crystal & symmetry & system & functional & remark & result \\
\hline
Y3Ge5 on BeTe(001) & - & - & r²SCAN with HSE06 band edges & this method failed a lab check: a barrier's change between two contacts on one III–V crystal; this method failed a lab check: a barrier's change between two nitrides or other such compounds on Si or Ge & n-type SBH 2.02 eV; p-type SBH 0.390 eV \\
HfO2(111) [P2_1/c]/PbZrO3(100) [Pbam] & - & - & r²SCAN+rVV10 & - & interfacial work of separation 1.12 J m-2; shortest nearest-neighbor distance across the interface 2.05 Å; interface dipole 0.253 eV \\
Nb3Si(100) [P4_2/n]/Na3Sb(10-11) [P6_3/mmc] & - & - & r²SCAN+rVV10 & - & shortest nearest-neighbor distance across the interface 2.75 Å; interface dipole 1.87 eV \\
ThO2(110) [Fm-3m]/SiGe(110) [F-43m] heterointerface & - & - & r²SCAN+rVV10 with HSE06 band edges & - & valence-band offset (film minus the substrate) -4.38 eV; conduction-band offset (film minus the substrate) 0.640 eV \\
NaI(110) [Fm-3m]/IrP3(110) [Im-3] heterointerface & - & - & r²SCAN+rVV10 with HSE06 band edges & - & valence-band offset (film minus the substrate) -2.86 eV; conduction-band offset (film minus the substrate) 0.911 eV \\
Ti3P & P42/n & (121) surface & r²SCAN & - & work function 3.99 eV \\
LiF(100) [Fm-3m]/KLuS2(0001) [R-3m] heterointerface & - & - & r²SCAN+rVV10 with HSE06 band edges & - & valence-band offset (film minus the substrate) -7.18 eV; conduction-band offset (film minus the substrate) 1.39 eV \\
Fm-3m BaO(100) on P-4m2 AlInP2(100) [zincblende (110)] & - & - & r²SCAN+rVV10 with HSE06 band edges & - & valence-band offset (film minus the substrate) -1.07 eV; conduction-band offset (film minus the substrate) -0.0320 eV \\
ZnGeP2(110) [I-42d]/Si(110) [Fd-3m] heterointerface & - & - & r²SCAN+rVV10 with HSE06 band edges & - & valence-band offset (film minus the substrate) -0.256 eV; conduction-band offset (film minus the substrate) 0.495 eV \\
ScHfOsAl & F-43m, #216 & - & r²SCAN & - & bulk modulus 156 GPa \\
Fm-3m Pt(111) on P63mc AlN(10-10), fit 2 & - & - & r²SCAN+rVV10 & - & shortest nearest-neighbor distance across the interface 2.14 Å; interface dipole 1.13 eV \\
SiO2(10-10) [P3_221]/NdGaO3(110) [Pnma] heterointerface & - & - & r²SCAN+rVV10 with HSE06 band edges & 4f levels left out & valence-band offset (film minus the substrate) -1.15 eV; conduction-band offset (film minus the substrate) 1.04 eV \\